DFT results

Crystal & Case & Method & Remark & Result \\
\hline
near-interface regular In–O bond, a-HfO2 on a-InGaZn4O7 & 0.7 Å into the amorphous InGaZn4O7 from interface 2, total charge 0, reaction: In-O + H2 → In-H + H-O & HSE06 + transition-state theory with a kT/h prefactor & one path at one site in one model; not checked against measurements & log10 k_f (k_f in s⁻¹, ZPE-corrected) at 125 °C -5.0; log10 k_f (k_f in s⁻¹, ZPE-corrected) at 400 °C 2.6; log10(k_rev/s⁻¹) with zero-point energy correction at 125 °C -3.6; log10(k_rev/s⁻¹) with zero-point energy correction at 400 °C 3.4 \\
elementary step *BN → *B + *N on the Si-terminated tetragonal MoSi2(112) surface & - & harmonic transition-state theory on RPBE//rev-vdW-DF2 & the surface itself rearranges; an adsorbed atom has sunk below the surface & log10 k_b (s⁻¹ per site, unit coverages) at 300 °C 0.4 \\